Calculated properties

Calculations on Sr₃Tl in P4/mmm (same cell size and shape as Sr₃Al) with HSE12s yield a computed band gap of 0.00 eV. Calculations on Zr2VS4Te2 in Cm with rev-vdW-DF2 yield a volume of 24.3 Å³ per atom.